Compound	Symmetry	Case	Functional	Remark	Result
Zr2Ta3Si4	P21/c	-	r2SCAN+SOC	doubtful: it includes the strain energy of another functional's geometry	formation enthalpy -0.9 eV/atom
Ba5CaMg4	P4/mmm	(101) surface, 12.7 Å film	DFT (r2SCAN)	-	average nearest-neighbor distance ⟨d_NN⟩ 3.724 Å; separation of the film's two opposite outermost atomic planes 12.32 Å; shortest interatomic contact 3.277 Å
RbCsBr₂F₂	Cmcm, no. 63	-	r2SCAN+D4	-	formation enthalpy -2.1 eV/atom
Sc₅SiSe₂S₂	C2/m, no. 12	-	HSE12s	-	near-Fermi-level density of states (DOS, window half-width ≈ 0.4 eV) 0.361 states/eV per atom; mixing energy relative to Sc₅SiSe₄ and Sc₅SiS₄ in the I4/m structure 10.55 meV/atom
Pd₁₄CrV	P4/mmm, no. 123	neutral Va_Pd center (site 5 of 5), 32 atoms per supercell	DFT-PBEsol	doubtful	near-Fermi-level density of states (DOS, window half-width ≈ 0.4 eV) 1.193 states/eV per atom; degree of spin polarisation around E_F 8.73 %; net spin magnetic moment per cell 4.024 μB; maximum site-projected spin moment 2.699 μB
InGeTe₃	R3̄, no. 148	isolated sheet, 1-layer	HSEsol	-	ionization energy 5.7 eV
TaSc₂B₂	C2/c, no. 15	-	DFT (r2SCAN)	-	crystal density 5.949 g cm⁻³; average nearest-neighbor distance ⟨d_NN⟩ 2.296 Å; cell length a 5.800 Å; lattice constant b 10.13 Å; cell length c 5.841 Å; angle β between the conventional lattice vectors a and c 108.0 °
Pt₃Ba	R3̄m, no. 166	(101̄0) face, t_film = 5.2 Å	DFT (r2SCAN)	-	average nearest-neighbor distance ⟨d_NN⟩ 2.675 Å; separation of the film's two opposite outermost atomic planes 4.795 Å; shortest interatomic contact 2.519 Å
NbPt2	I4/mmm	(110) surface, 7.2 Å film	hybrid DFT (HSE06)	doubtful: it includes the strain energy of another functional's geometry	E_surf 1.9 J m⁻²
CoSb2F12	P-1	sheet, 1 layer	PBEsol+DMFT	-	largest lasting magnetic moment of any d shell in the paramagnetic regime 2.928 μB; maximum instantaneous local moment of a d shell 2.941 μB
InMgCa₂O	P4/mmm, no. 123	-	HSE12s	doubtful: it includes the strain energy of another functional's geometry	mixing energy relative to Ca₃InO and Mg₃InO in the Pm3̄m structure -11.57 meV/atom
Al₅TaTi₄	P4/mmm, no. 123	(1 1 0) face, t_film = 4.0 Å	DFT-PBEsol	-	near-Fermi-level density of states (DOS, window half-width ≈ 0.2 eV) 1.750 states/eV per atom
SrCuBi	P-6m2	(11-20) surface, 13.6 Å film	DFT (r2SCAN)	-	near-Fermi-level density of states (DOS, window half-width ≈ 0.2 eV) 0.139 states/eV per atom
Zn₂BeS₃	Imm2, no. 44	(0 1 0) face, t_film = 16.5 Å	DFT-PBEsol	-	ionization energy 6.0 eV
Cu₁₅Ni₄Rh	P4/mmm, no. 123	-	hybrid DFT (HSE06)	-	formation enthalpy 0.1 eV/atom
TiHfSi₂O₈	P3, no. 143	neutral Vac_O center (site 4 of 4), 36-atom supercell, elemental reference states	SevenNet-0 (machine-learned potential)	-	energy of formation 5.6 eV
NiPt₅GeSi₂	Amm2, no. 38	-	DFT-PBEsol	-	formation enthalpy -0.5 eV/atom
KCl3	P-1	Te substituting for Cl (4-fold site), 1 in 24	r2SCAN+D3(BJ)-ATM	doubtful: it includes the strain energy of another functional's geometry	substitution energy E_sub 0.6 eV
FeCuO3	R-3	(0001) surface, 9.1 Å film	LDA+U	not the ground state	net magnetization 0.6 μB/atom
SnCdO₂	Pmm2, no. 25	neutral Vac_Cd center (site 1 of 2), 24-atom supercell, elemental reference states	mBEEF	doubtful: it includes the strain energy of another functional's geometry	energy of formation 2.1 eV
Sn₂Co	I4/mcm, no. 140	-	DFT (r2SCAN)	-	near-Fermi-level density of states (DOS, window half-width ≈ 0.4 eV) 0.486 states/eV per atom
PdPtCa₂	Fm3̄m, no. 225	(1 1 0) face, t_film = 4.9 Å	HSEsol	-	near-Fermi-level density of states (DOS, window half-width ≈ 0.2 eV) 0.363 states/eV per atom
AgIBr2	C2/m	(100) surface, 3.7 Å film	hybrid DFT (HSE06)	-	ionization energy 6.2 eV
LuRa₂SbO₆	Fm3̄m, no. 225	Ba_Ra center, 7.14% Ba-doped	hybrid DFT (HSE06)	-	cell length a 8.438 Å; mean dopant–neighbour distance over the 12 closest atoms 2.967 Å; per-atom volume change ΔV/V_0 -0.217 %
PtTaSi	Pnma, no. 62	-	AM05	-	near-Fermi-level density of states (DOS, window half-width ≈ 0.4 eV) 0.518 states/eV per atom
LaAg3Al	I4mm	(100) surface, 8.6 Å film	hybrid DFT (HSE06)	doubtful	near-Fermi-level density of states (DOS, window half-width ≈ 0.2 eV) 0.448 states/eV per atom
AlCdAgTe₃	Cm, no. 8	(0 1 0) face, t_film = 11.1 Å	hybrid DFT (HSE06)	-	computed direct gap E_g,dir 2.359 eV
CrLaS₃	Pnma, no. 62	(0 1 0) face, t_film = 5.7 Å	DFT (r2SCAN)	-	electron affinity χ 4.8 eV
Hg₃SnSe₄	Pmn2₁, no. 31	(0 1 0) face, t_film = 15.0 Å	HISS+SOC	-	ionization energy 5.2 eV
CdAg₂GeS₄	I4̄2m, no. 121	(1 0 0) face, t_film = 8.4 Å	DFT (r2SCAN)	-	electron affinity χ 5.3 eV
Fe₂La₂O₃S₂	I4/mmm, no. 139	(1 0 0) face, t_film = 5.9 Å	hybrid DFT (HSE06)	-	ionization energy 3.1 eV
half-Heusler TiNiGe	F-43m	-	DFT-PBEsol	-	computed electronic band gap 0.7 eV